First-principles data

Crystal  System  Method  Remark  Result
(101) face of alpha-cristobalite (SiO<sub>2</sub>) bearing 4.9 OCH<sub>3</sub> groups per square nanometer  C atom (in CH3; bonded to 3 H, and to C of the surface) of reacted GaMe3 (split into C2H6Ga (on O) and C2H6 (with CH3 from the slab, with no bond to the surface)), surface coverage 0.61 nm⁻²  PBEsol ΔSCF on r²SCAN+rVV10 geometries  its lab check passed, but had no case like this; other products may be lower  C 1s core ionization energy (relative to the vacuum level of the surface with no adsorbate, calibrated using one experimental peak) 289.35 eV
clean AlN(11-20)  reaction GeH4(g) → GeH3* + H* (dissociative adsorption; GeH3 goes to the N atom and H to the Al atom) at two bonded surface atoms (bare Al and bare N), 1.07 nm² cell  transition-state theory on RPBE//r²SCAN+rVV10  r2SCAN+rVV10 missed its lab check on barriers  log_10 r for barrier crossing from the gas phase (r in s⁻¹ per unoccupied site, p = 1 Torr, T = 1100 °C) -0.6; log_10 r for barrier crossing from the gas phase (r in s⁻¹ per unoccupied site, p = 1 Torr, T = 1350 °C) -0.1; log_10 r for barrier crossing from the gas phase (r in s⁻¹ per unoccupied site, p = 1 Torr, T = 1600 °C) 0.3